| Formula | Space group | System | Method | Exfoliation energy in HSE06+TS [meV/Å²] |
|---|---|---|---|---|
| hexagonal vanadium diselenide | #194 | scheme: MBD-FI, parts: layers | HSE06+TS (on r2SCAN+rVV10's structures) | 29.23 |